At the HSE06 level, a substitutional Cu impurity at the Si site (Cu(Si)) in zinc-blende Ge₀.₅Si₀.₅ shows a distance from the Cu atom to its nearest neighbour, Ge (charge +1) of 2.35 Å, a displacement of the Cu atom from the lattice site (charge +1) of 0.12 Å, a distance from the Cu atom to its nearest neighbour, Ge (charge 0) of 2.31 Å, a displacement of the Cu atom from the lattice site (charge 0) of 0.06 Å, a distance from the Cu atom to its nearest neighbour, Ge (charge -1) of 2.29 Å and a displacement of the Cu atom from the lattice site (charge -1) of 0.02 Å. At the HSE06 level, Cu at an interstitial site (Cuᵢ) in orthorhombic GeSe shows a distance from the Cu atom to its nearest neighbour, Ge (charge +1) of 2.34 Å and a distance from the Cu atom to its nearest neighbour, Ge (charge -1) of 2.36 Å. At the r2SCAN+rVV10 level, interstitial Cu in Ge4Se3S in P-1 (an ordered alloy) shows a distance from the Cu atom to its nearest neighbour, Ge (charge +1) of 2.33 Å.